We ran r2SCAN on HSE06 geometries on Cl on C's site next to P on Si's site in 4H-SiC (space group P63mc) (4H polytype, charge +1, spin 1/2, on the hexagonal site of C and the hexagonal site of Si, about Cs symmetry, nucleus: P with 3 C at 1.81 Å and 3 Si at 2.47 Å, part of the defect, 4.25 Å from the atom with the most spin) (remark: rough, as it's sensitive to the k-mesh; the isotropic part lacks core polarization) and found that its A_iso(³¹P) is 7.27 MHz and its ³¹P anisotropic hyperfine coupling constant b (A∥ = a + 2b) is 0.14 MHz.